Calculated properties

| Formula | Symmetry | Method | Result |
|---|---|---|---|
| Si₄GeSn₃ | P2 | HSE12s | shear modulus (Hill average) 46.94 GPa; Young's modulus (Hill average) 115.1 GPa; Poisson's ratio (Hill average) 0.226; Vickers hardness (empirical estimate) 7.087 GPa; longitudinal speed of sound in a polycrystal 5.476 km/s; transverse speed of sound in a polycrystal 3.257 km/s |
| chalcopyrite CuTlTe₂ | - | PET-MAD-S 1.6 (machine-learned potential) | shear modulus (Hill average) 18.23 GPa; Young's modulus (Hill average) 48.23 GPa; elastic constant C11 59.10 GPa; elastic constant C12 38.46 GPa; elastic constant C13 38.70 GPa; elastic constant C33 58.73 GPa |
| Ba3SeO6 | R-3 | PET-OMat-S+D3(BJ) (machine-learned potential) | shear modulus (Hill average) 26.61 GPa; Young's modulus (Hill average) 73.28 GPa; elastic constant C11 139.2 GPa; elastic constant C12 80.55 GPa; elastic constant C13 76.88 GPa; elastic constant C33 146.7 GPa |
| Ga₃Al₂P₃As₂ | Imm2 | GFN1-xTB (tight binding) | shear modulus (Hill average) 34.80 GPa; Young's modulus (Hill average) 88.30 GPa; Poisson's ratio (Hill average) 0.269; Vickers hardness (empirical estimate) 5.254 GPa; longitudinal speed of sound in a polycrystal 5.415 km/s; transverse speed of sound in a polycrystal 3.045 km/s |